DFT results

TaIr2Zn (space group I4/mmm) was studied in r²SCAN, where its interband contribution to ε2 at 3 eV equals 25 and its interband contribution to ε2 at 5 eV equals 14.

Within r²SCAN, Cu3Te2Se (space group Imm2) is found to have an interband contribution to ε2 at 0.5 eV of 45, an interband contribution to ε2 at 0.75 eV of 27, an interband contribution to ε2 at 1 eV of 12, an interband contribution to ε2 at 1.25 eV of 5.3, an interband contribution to ε2 at 1.5 eV of 2.9 and an interband contribution to ε2 at 2 eV of 1.2.

Sc7Sb (space group Fm-3m) was studied in r²SCAN, where its interband contribution to ε2 at 3 eV equals 7.3 and its interband contribution to ε2 at 5 eV equals 5.3.

Within r²SCAN, Ca2Mg7 (space group R-3m) is found to have an interband contribution to ε2 at 0.5 eV of 83, an interband contribution to ε2 at 0.75 eV of 62, an interband contribution to ε2 at 1 eV of 41, an interband contribution to ε2 at 1.25 eV of 26, an interband contribution to ε2 at 1.5 eV of 19 and an interband contribution to ε2 at 2 eV of 11.

Within r²SCAN, LuCuSn (space group P63/mmc) is found to have an interband contribution to ε2 at 0.5 eV of 13, an interband contribution to ε2 at 0.75 eV of 35, an interband contribution to ε2 at 1 eV of 49, an interband contribution to ε2 at 1.25 eV of 25, an interband contribution to ε2 at 1.5 eV of 21 and an interband contribution to ε2 at 2 eV of 17.

Within r²SCAN, silver bismuthate (space group C2/m) is found to have an interband contribution to ε2 at 3 eV of 3.0 and an interband contribution to ε2 at 5 eV of 2.3.

Within r²SCAN, La2AuZn2 (space group C2/m) is found to have an interband contribution to ε2 at 0.5 eV of 98, an interband contribution to ε2 at 0.75 eV of 61, an interband contribution to ε2 at 1 eV of 43, an interband contribution to ε2 at 1.25 eV of 33, an interband contribution to ε2 at 1.5 eV of 24 and an interband contribution to ε2 at 2 eV of 15.

Y2IrSi3 (space group Fmmm) was studied in r²SCAN, where its interband contribution to ε2 at 0.5 eV equals 34, its interband contribution to ε2 at 0.75 eV equals 25, its interband contribution to ε2 at 1 eV equals 19, its interband contribution to ε2 at 1.25 eV equals 15, its interband contribution to ε2 at 1.5 eV equals 16 and its interband contribution to ε2 at 2 eV equals 16.